Computed values

Q: What does ωB97M-V/C-PCM//B3LYP-D4 give for the aqueous cleavage of the Si-Ge bond of Si(GeH3)3-GeH3 (a cluster model of SiGe) by OH⁻ with N(CH3)4⁺ (3 further explicit waters, etchant at 1 mol/L, its parts already together, associative path) (remark: this method missed its lab check; no saddle was found, so a constrained structure stands in for it)?
A: The G_rel(TS2) at 25 °C (Si–Ge bond rupture, isolated reactants = 0) is 42.1 kJ mol⁻¹.

Task: estimate the LC-ωPBE-D3(BJ)/SMD//B3LYP-D4 result for the aqueous cleavage of the Si-Cl bond of Si(SiH3)3-Cl (a cluster model of silicon after a halogen's etch) by HF2⁻ (no further explicit waters, etchant at 1 mol/L, associative path) (remark: this method missed its lab check; no saddle was found, so a constrained structure stands in for it; with so few waters the separated reactants lie too high, so the etchant seems too reactive).
Answer: G_rel(TS2) at 25 °C (Si–Cl bond rupture, isolated reactants = 0) -4.3 kJ mol⁻¹

Q: What does ωB97M-V/SMD//B3LYP-D4 give for Sc–O bond cleavage in ScF2(H2O)-OSc(OH)2(H2O) (a cluster model of Sc2O3) by H2O2 in aqueous solution with the reagent's O–O bond left intact (3 additional explicit waters, etchant concentration 1 mol/L, via initial coordination of the entering group to the metal) (remark: this method missed its lab check; in ωB97M-V/SMD it lies below a neighboring minimum, so is no barrier from that side; includes the metal's uptake of water; the metal may hold too few waters; forms with a further bridge, which can be much lower, were left out)?
A: The G(TS2) − G(separated reactants) for H transfer at 25 °C is -91.3 kJ mol⁻¹ and the ΔG‡ for H transfer via TS3 measured from the separated reactants at 25 °C is -98.5 kJ mol⁻¹.

Q: What does r²SCAN-D4/SMD//B3LYP-D4 give for the aqueous SiH2(GeH3)-GeH3 + HF2⁻ reaction (Si–Ge cleavage, SiGe cluster model) (6 additional explicit H₂O, etchant at 1 mol L⁻¹, associative reaction path) (remark: this method missed its lab check; no saddle was found, so a constrained structure stands in for it)?
A: The G_rel(TS2) at 25 °C (Si–Ge bond rupture, isolated reactants = 0) is 87.6 kJ mol⁻¹ and the ΔG(TS3) vs. separated reactants (Si–F formation, H transfer, 25 °C) is 90.2 kJ mol⁻¹.

Task: estimate the LC-ωPBE-D3(BJ)/SMD//B3LYP-D4 result for neutral Si–N hydrolysis of SiF3-NHSiH3 (Si3N4 cluster model) in water (pure water, 4 explicit water molecules added, via the associative pathway) (remark: this method missed its lab check; in ωB97M-V/SMD it lies below a neighboring minimum, so is no barrier from that side).
Answer: G(TS2) − G(separated reactants) for H transfer at 25 °C 3.4 kJ mol⁻¹

Task: estimate the ωB97M-V/C-PCM//B3LYP-D4 result for aqueous Si-Cl scission on post-halogen-etch Si (Si(SiH3)3-Cl cluster) with F⁻ as the attacking species (2 additional explicit H₂O, etchant at 1 mol L⁻¹, associative reaction path) (remark: this method missed its lab check; no saddle was found, so a constrained structure stands in for it).
Answer: G_rel(TS2) at 25 °C (Si–Cl bond rupture, isolated reactants = 0) -49.8 kJ mol⁻¹

Task: estimate the PBE0-D3(BJ)/SMD//B3LYP-D4 result for the aqueous oxidation of the Si-Si bond of SiHF2-SiH3 (a cluster model of silicon) by ClO⁻ (3 further explicit waters, etchant at 1 mol/L, multistep oxidation) (remark: this method missed its lab check; no saddle was found, so a constrained structure stands in for it).
Answer: ΔG‡_TS2 vs. infinitely separated reactants, Si-O formation with Si-O scission, 25 °C 38.6 kJ mol⁻¹

Task: estimate the PBE0-D3(BJ)/SMD//B3LYP-D4 result for NH3-assisted hydrolysis of the Si–N bond in the silicon nitride cluster model Si(NH2)(OH)2-NH2 in aqueous solution (3 additional explicit H₂O, etchant at 1 mol L⁻¹, associative reaction path) (remark: this method missed its lab check; in ωB97M-V/SMD it lies below a neighboring minimum, so is no barrier from that side).
Answer: G(TS2) − G(separated reactants) for H transfer at 25 °C 10.2 kJ mol⁻¹